{"formula": "YbCoSi3", "sg": "I4mm", "xc": "phonons alone in r²SCAN, at 300 K", "electron MFP at 300 K from r²SCAN [nm]": 9.7}